Simulation summary

r²SCAN + spin-orbit coupling predicts that ScNi₄As₂ (P4₂/mnm) (DFT-r2SCAN optimised crystal structure) has a ballistic conductance per area (across the (001) plane) of 0.583 ×10¹⁵ S/m², a ballistic conductance per area (across the (100) plane) of 0.320 ×10¹⁵ S/m², a ballistic conductance per area (across the (110) plane) of 0.333 ×10¹⁵ S/m², a ballistic conductance per area (across the (101) plane) of 0.540 ×10¹⁵ S/m² and a ballistic conductance per area (across the (111) plane) of 0.513 ×10¹⁵ S/m².
transition-state theory on r²SCAN+rVV10 predicts that one NH3 molecule in PSG with a cation fraction P/(P + Si) of 1/9 (model Si₃₂P₄O₇₄) (at one supercell's bottleneck, ringed by 7 Si and 7 O atoms and centred 2.44 Å from the nearest atom of the empty host, with a closest H–O contact of 2.03 Å) (remark: not checked against measurements; the glass is a bond-switching model; may hold only below about 10^3 Pa; uncertain by an order of magnitude or more; a real film may be far more permeable) has a log10 of the permeability in mol/(m s Pa) (that cell's, dilute gas, 25 °C) of -19.1.
ωB97M-V/C-PCM//B3LYP-D4 predicts that the aqueous cleavage of the Si-N bond of Si(NH2)2(OH)-NHSiH3 (a cluster model of silicon nitride) by NH3 (3 further explicit waters, etchant at 1 mol/L, associative path) (remark: this method missed its lab check; ωB97M-V's Si-N barriers are far below those from measured etch rates) has a Gibbs energy barrier at 25 °C (largest rise from the reactants or any minimum reached first) of 101.5 kJ/mol and a log10 of the Eyring rate per bond in s⁻¹ (25 °C, 1 mol/L of etchant) of -5.0.
r²SCAN predicts that the Fᵢ-Oᵢ complex in zinc blende SiGe (an ordered alloy, charge -1, Cs symmetry, local vibrational mode: the 5th highest of 7 found about its light atoms, in a phonon gap) (remark: its lab check passed, but had no case like this; the defect has a further local mode, which wasn't calculated) has a harmonic wavenumber of 280 cm-1 and a harmonic wavenumber (³⁰Si in place of ²⁸Si at a Si 1.63 Å from the defect's O) of 277 cm-1.
one-shot HSE06 on r²SCAN+rVV10 orbitals and geometries predicts that a free-standing (100) film of 6 cation layers cut from polar orthorhombic (Pca21) ZrO2 (polar axis c, at +1.5% biaxial strain, bare) (remark: not checked against measurements) has an energy of the equally strained crystal that it was cut from relative to the bulk monoclinic (P21/c) phase without strain of 86.4 meV per cation.
r²SCAN-D4//rev-vdW-DF2 gives the sublimation 1/2 Al2(OtBu)6(s) → AlC12H27O3(g) (molecular crystal, space group P-1, 1 formula unit per primitive cell, hypothetical packing copied from the In analogue, an ordered model of a disordered crystal) (remark: the same calculation in rev-vdW-DF2 missed its lab check on differences between like compounds) a static sublimation energy (no vibrations) of 204.2 kJ/mol and a sublimation enthalpy at 298 K of 199.9 kJ/mol.
DD-PBE0 predicts that low-density amorphous InGaZnO₄ (5.53 g/cm³) with an O vacancy (realization no. 6 of the 168-atom cell, electron chemical potential at the CBM, atomic reference ½O₂) (remark: a learned potential made the glass; not checked against measurements) has a formation energy at the most stable site (charge 0) of 2.27 eV.
LAK on r²SCAN geometries predicts that an In atom (bonded to 6 O at 2.07 to 2.33 Å) in non-crystalline In-Zn oxide of metal composition In:Zn = 5:1 (defect-free quenched configuration #2) (remark: such values missed their lab check, which had only other elements; a learned potential made the glass) has a quadrupole coupling C_Q of ¹¹⁵In of -182 MHz.